## ordered In$_{0.75}$Ga$_{0.25}$P(11$\bar{2}$0) (space group R3m, No. 160), 4.1-Å-thick slab
GGA-PBEsol results
mean distance to the nearest neighbour: 2.414 Å
distance between the film's outermost nuclei: 2.643 Å
shortest distance between two atoms: 2.287 Å

## NiZr, (001) slab, ~8 Å thick, outermost Ni replaced by Pt
GGA-PBE results
mean distance to the nearest neighbour: 2.678 Å
height between the outermost atoms: 6.239 Å
distance from a replaced site to the nearest atom of the rest of the film: 2.728 Å

## ZnMg$_{2}$O$_{3}$(10$\bar{1}$0) (space group P$\bar{3}$m1, No. 164), 5.2-Å-thick slab
GGA-PBEsol results
mean distance to the nearest neighbour: 1.968 Å
distance between the film's outermost nuclei: 4.423 Å
shortest distance between two atoms: 1.894 Å

## ordered Sc$_{0.5}$Al$_{0.5}$N(11$\bar{2}$0) (space group R$\bar{3}$m, No. 166), 7.6-Å-thick slab
GGA-PBEsol results
mean distance to the nearest neighbour: 2.011 Å
distance between the film's outermost nuclei: 6.142 Å
shortest distance between two atoms: 1.937 Å

## FeOCl (iron(III) oxychloride) (space group Pmmn, No. 59), 2D sheet, 3 ML
rVV10 results
remark: not the ground state
mean distance to the nearest neighbour: 2.062 Å
height between the outermost atoms: 20.83 Å
mean spacing of the layers: 7.799 Å

## D022 titanium trialuminide(100) (space group I4/mmm, No. 139), 5.8-Å-thick slab
GGA-PBE results
mean distance to the nearest neighbour: 2.723 Å
distance between the film's outermost nuclei: 3.907 Å
shortest distance between two atoms: 2.683 Å

## wurtzite CdTe (space group P63mc), (10-10) surface, 12.1 Å film
GGA-PBE results
mean distance to the nearest neighbour: 2.813 Å
distance between the film's outermost nuclei: 9.968 Å
shortest distance between two atoms: 2.741 Å

## Sn$_{3}$TiS$_{7}$Se (space group Cm, No. 8), 2D sheet, 1-layer
r2SCAN+D3(BJ) results
mean distance to the nearest neighbour: 2.499 Å
height between the outermost atoms: 3.037 Å
lattice constant a: 7.271 Å
lattice constant b: 12.61 Å

## Al$_{2}$CaSi$_{2}$(11$\bar{2}$0) (space group P$\bar{3}$m1, No. 164), 6.2-Å-thick slab
GGA-PBE results
mean distance to the nearest neighbour: 2.590 Å
distance between the film's outermost nuclei: 4.545 Å
shortest distance between two atoms: 2.465 Å

## NiPt$_{2}$Pd(110) (space group Pmmm, No. 47), 8.9-Å-thick slab
GGA-PBE results
mean distance to the nearest neighbour: 2.666 Å
distance between the film's outermost nuclei: 6.856 Å
shortest distance between two atoms: 2.622 Å

## SrHfO$_{3}$ (strontium hafnium oxide) (space group Pnma, No. 62), (001)-oriented surface, 8.6-Å-thick slab
r²SCAN results
mean distance to the nearest neighbour: 2.107 Å
distance between the film's outermost nuclei: 7.611 Å
shortest distance between two atoms: 1.922 Å

## Ti$_{3}$Te$_{4}$(001) (space group C2/m, No. 12), 18.6-Å-thick slab
GGA-PBE results
mean distance to the nearest neighbour: 2.705 Å
distance between the film's outermost nuclei: 17.87 Å
shortest distance between two atoms: 2.567 Å